| crystal | symmetry | case | theory | remark | calculated smallest direct gap [eV] |
|---|---|---|---|---|---|
| K$_3$Tl$_3$H$_4$F$_2$ | #5 | using the Cs$_3$K$_3$H$_4$F$_2$ cell parameters | LDA | - | 0.505 |
| CdHgZn4Se6 | P3m1 | - | WC | doubtful: the gap is so narrow that the bands may be crossed or inverted | 0.085 |
| La$_2$Y$_3$ScS$_9$ | #156 | - | GGA-PBEsol | - | 1.342 |
| BeCd$_2$SSe$_2$ | #8 | - | r²SCAN | - | 1.780 |